Calculations on ordered TiAuAl₀.₅Ga₁.₅ [Fmmm] with MS0 (remark: doubtful: it includes the strain energy of another functional's geometry) yield a TiAuAl₂–TiAuGa₂ mixing energy (P4/mmm endmembers as reference) of -1.920 meV/atom.